Simulation summary

Ni2AuSn [Cmcm], +1.2% biaxial strain in the (001) plane
functional: PET-MAD-S 1.6 (machine-learned potential)
energy relative to the unstrained cell: 2.478 meV/atom
mean in-plane stress, positive in tension: 2.212 GPa

strontium calcium titanium oxide Sr2CaTi2O7 [I4mm], +0.75% isotropic strain within the (100) plane
functional: PET-MAD-S 1.6 (machine-learned potential)
energy relative to the unstrained cell: 1.400 meV/atom
mean in-plane stress, positive in tension: 2.330 GPa

lanthanum scandate (LaScO3) [C2/m], (100) plane strained biaxially by -1.5%, remaining dimensions unchanged
functional: MACE-MPA-0 (machine-learned potential)
energy relative to the unstrained cell: 6.287 meV/atom
mean in-plane stress, positive in tension: -4.205 GPa

indium gallium aluminum phosphide InGaAlP3 [P3m1], (0001) plane strained biaxially by +3%, remaining dimensions unchanged
functional: GFN1-xTB (tight binding)
energy relative to the unstrained cell: 19.85 meV/atom
mean in-plane stress, positive in tension: 4.292 GPa

magnesium metastannate (MgSnO3) [R3c], -3% strain along [0001], no Poisson relaxation
functional: DFT-PBEsol
energy relative to the unstrained cell: 8.868 meV/atom
uniaxial stress, positive in tension: -8.178 GPa

TaNO [C2/m], +1.6% biaxial strain in the (001) plane, other dimensions held
functional: DFT-r2SCAN
energy relative to the unstrained cell: 11.47 meV/atom
mean in-plane stress, positive in tension: 8.585 GPa

AsIn2P [P3m1], +3% isotropic strain within the (0001) plane
functional: PET-OMat-S+D3(BJ) (machine-learned potential)
energy relative to the unstrained cell: 17.70 meV/atom
mean in-plane stress, positive in tension: 3.343 GPa

MgBiVO5 [P21/c], +1.6% biaxial strain in the (001) plane
functional: DFT-PBEsol
energy relative to the unstrained cell: 2.585 meV/atom
mean in-plane stress, positive in tension: 2.022 GPa